Q: What does RPBE//rev-vdW-DF2 give for an adlayer of Cp on Si-terminated tetragonal WSi2(112) (lateral cell area: 1.66 nm²) (remark: not checked against measurements)?
A: The average formation energy per adsorbate at a coverage of 4.2 nm⁻², relative to gas-phase CH<sub>4</sub> and H<sub>2</sub> is 6.69 eV and the average formation energy per adsorbate at a coverage of 4.8 nm⁻², relative to gas-phase CH<sub>4</sub> and H<sub>2</sub> is 6.90 eV.

Q: What does transition-state theory on r2SCAN+rVV10 give for the reaction Si-O + HF → Si-F + H-O of one molecule with one Si-O bond in amorphous SiOₓ with x = 1.5 (modelled as Si44O66) (at one 1.65 Å bond picked for a low transition state, with the attacked Si bonded to 3 O and 1 Si, and the leaving O to 2 Si at an angle of 136° to the bond) (remark: not checked against measurements; the glass is a bond-switching model; the highest of 2 saddles; no tunnelling or back reaction)?
A: The log10 of the pre-exponential factor in s⁻¹ at 900 °C, including the zero-point contribution is 11.7.

Q: What does r2SCAN+rVV10 give for a shorted capacitor of polar (Pca21) Hf0.5Zr0.5O2 (001) between Pt(110) electrodes (8 cation planes thick, ordered alloy, fcc Pt strained to fit the film, abrupt single-domain model, polarization counted from cubic fluorite, polarized from bottom to top, with one O moved from the film's outermost layer into the electrode at the bottom interface, one per 79 Å², neutral cell, planes counted from the interface that the polarization points away from) (remark: not checked against measurements; the electrode is strained by up to 5.7%; an electrode reconstructed; the defect is spread over several sites)?
A: The average Bader charge of the cations in cation plane 1 is 2.57 e, the average Bader charge of the cations in cation plane 2 is 2.67 e, the average Bader charge of the cations in cation plane 3 is 2.67 e, the average Bader charge of the cations in cation plane 4 is 2.67 e, the average Bader charge of the cations in cation plane 5 is 2.67 e and the average Bader charge of the cations in cation plane 6 is 2.67 e.

Task: estimate the PBEsol (partly with r2SCAN force constants) + T-matrix and Boltzmann transport result for an yttrium atom occupying an indium lattice site in ZB InP (neutral, defect concentration 1 × 10²⁰ cm⁻³) (remark: the same calculation in r2SCAN missed its lab check).
Answer: lattice thermal conductivity κ<sub>L</sub> at 300 K in the mass-only approximation for defect scattering 44.1 W m-1 K-1 and phonon thermal conductivity at 300 K with defect-induced force-constant changes but no mass difference 21.4 W m-1 K-1

Task: estimate the rev-vdW-DF2 result for subsurface interstitial H under the Ru/Si-terminated CsCl-type RuSi(110) surface (the most weakly bound atom of an adsorbed layer of 9.6 H atoms/nm² (7 per cell), with the others left on the surface, most stable site up to 2.15 Å deep).
Answer: height of the hydrogen atom over the uppermost atoms of the pristine surface -0.53 angstrom, closest hydrogen–ruthenium contact distance 1.77 angstrom, closest hydrogen–silicon contact distance 1.92 angstrom, distance between H and its nearest H neighbour in the adsorbed layer 3.25 angstrom and Bader charge on H -0.30 e

Q: What does LAK on r2SCAN geometries give for an O atom (neighbours Ga at 1.84 Å (which has 4 O), Ga at 1.86 Å (4 O), Zn at 1.89 Å (4 O); 2.48 Å from the defect) at an O vacancy (charge +2; the missing O was bonded to 3 Ga; nearest metals Ga at 2.5 Å, Ga at 2.7 Å, Ga at 3.3 Å, Zn at 3.3 Å and Zn at 3.4 Å) in In-Ga-Zn oxide (amorphous, 1:2:1 metal atomic ratio) (remark: such values missed their lab check; a learned potential made the glass; includes a lasting rearrangement of the glass)?
A: The ¹⁷O quadrupolar coupling constant C_Q is 5.11 MHz and the η (EFG) is 0.32.

Q: What does PBEsol on r2SCAN geometries give for substitutional Ga on the Cu site at the (111) intrinsic stacking fault in Cu (Fm-3m) (remark: not checked against measurements)?
A: The segregation energy at the site closest to the fault plane (negative = bound) is -0.068 eV.

Task: estimate the scalar-relativistic CCSD(T) result for the S–Sb pair (neutral atoms, isolated) (head-on approach along the lowest potential curve found, at the stated c.m. energy) (remark: not checked against measurements).
Answer: classical turning point at 1 eV 1.780 angstrom, classical turning point at 3 eV 1.714 angstrom, classical turning point at 10 eV 1.573 angstrom, classical turning point at 30 eV 1.367 angstrom, classical turning point at 100 eV 1.076 angstrom and classical turning point at 300 eV 0.817 angstrom